Calculated properties

rev-vdW-DF2 gives solid Cu(C7H10F6NO2)2 (C7H10F6NO2 has SMILES COCCNCC([O-])(C(F)(F)F)C(F)(F)F) (molecular crystal, space group P-1, 3 formula units per primitive cell) a mass per unit volume of 1.865 g cm⁻³ and a frequency of the lowest optical mode at the Γ point of 23 cm-1.
DFT-PBEsol gives randomly placed interstitial C atoms in Mo [Im-3m] (12.0 per 100 lattice sites) a crystallographic density D_x of 10.0 g cm⁻³ and a volumetric strain with respect to the ideal crystal with an equal number of sites (error bar of at least 0.5 percentage points) of 6.3 %.